Simulation summary

Ti3CrN4 (space group Pm-3m)
functional: r2SCAN
remark: doubtful: the cell and its end members may not have kept one structure
E_mix (ref. TiN and CrN, both Fm-3m): -13.77 meV atom⁻¹